Computed values

C3N (Cmmm), neutral N vacancy, 32-atom cell, C-rich by LDA (remark: doubtful: it includes the strain energy of another functional's geometry) → ΔE_f 5.34 eV
Zr4Zn2In5 (P2/m) by HSE06 → DOS near E_F (about ±0.4 eV) 0.292 states/eV per atom, G_Hill 62.69 GPa, E_VRH 154.8 GPa, ν_VRH 0.235
Hf2O (Pnnm) by SCAN+rVV10 → DOS near E_F (about ±0.4 eV) 0.342 states/eV per atom
Ge3Si5 (P2/m), Sb substituting for Si (site 3 of 5), 1 in 20 by SG4 → substitution energy 0.80 eV
Cs₂CaZn₂Se₃S (Cm) by PBEsol → bulk elastic modulus 28 GPa
Rh₂Pd₇ (P3̄1m), (101̄0) surface, 16.3 Å film by r2SCAN → mean distance to the closest neighbouring atom 2.674 Å, vertical distance between the film's topmost and bottommost nuclei 15.07 Å, shortest interatomic distance 2.512 Å
alpha-Cr, substitutional lead impurity, 1 in 32 by r2SCAN+rVV10 → DOS near E_F (about ±0.4 eV) 0.664 states/eV per atom
LaIr (P6₃/mmc) by r2SCAN → DOS near E_F (about ±0.4 eV) 0.418 states/eV per atom
Ga3Al2P2Sb3 (Cm), (010) surface, 6.2 Å film by r2SCAN → ionization energy 5.20 eV
YRhAu₂ (I4/mmm), (100) surface, 4.0 Å film by r2SCAN → workfunction 3.74 eV
Li₅AuO₄ (C2/m) by GW (G₀W₀@r2SCAN) → computed largest energy gap near the Fermi level 4.764 eV, computed energy of the lowest unoccupied state relative to the highest occupied state 4.764 eV
TaFeB4 (P6/mmm), (11-20) surface, 7.7 Å film by r2SCAN+rVV10 (remark: doubtful: the cells may be in different spin or electronic states, so their differences needn't come from the stated change) → workfunction 4.69 eV
TaSi₇C₈ (R3m), nitrogen-for-carbon substitution (site 7 of 8), 12.5% N by r2SCAN+SOC → DOS near E_F (about ±0.4 eV) 0.104 states/eV per atom
ordered Sr₀.₅Ca₁.₅Zn (P4mm), neutral strontium vacancy, 24-atom cell, from the pure elements by PBEsol → ΔE_f 1.52 eV
MnAu₄Ag (P4/mmm), molybdenum-for-manganese substitution, 1 in 4 by PBEsol+DMFT (remark: not the ground state) → long-time d-shell moment in the paramagnet (maximum over sites) 3.982 μ_B, largest instantaneous d-electron local moment 4.059 μ_B
cubic antiperovskite Ca₃GeO (Pm3̄m), carbon-for-oxygen substitution, 1 in 8 by r2SCAN (remark: doubtful: the moment doesn't fit the electron count, so bands are partly filled on this k-mesh) → total magnetization of the cell 1.25 μ_B, highest spin moment of any atom 0.217 μ_B
Rh₂Ni (Pmmn), (001) surface, 15.5 Å film by HSE03 → computed electronic band gap 0.00 eV
Y₃TiGa₁₂ (P4/mmm), neutral titanium antisite on the yttrium site (site 1 of 2), 32-atom cell by PBEsol → DOS near E_F (about ±0.4 eV) 0.419 states/eV per atom
MgHf₂C (R3m), (112̄0) surface, 9.8 Å film by r2SCAN+SOC (remark: doubtful: it includes the strain energy of another functional's geometry) → surface energy 2.06 J/m²
Ta₄V₂MnCo₅ (Amm2) by PBEsol → cell volume per atom 12.8 Å³/atom
Ta₃Nb₄ (I4/mmm), molybdenum-for-tantalum substitution (site 1 of 2), 1 in 15 by PET-OMat-S (machine-learned potential) → substitution energy -0.22 eV
PbGeI4 (C2/m), sheet, 2 layers by HISS+SOC → computed electronic band gap 2.62 eV
Mg₃Zn₂Sn (P4/mmm), (110) surface, 4.7 Å film by HSE06 (remark: doubtful) → workfunction 3.79 eV
KSrRhH₆ (F4̄3m), neutral rhodium vacancy, 36-atom cell by TASK (remark: doubtful) → total magnetization of the cell 0.479 μ_B, highest spin moment of any atom 0.064 μ_B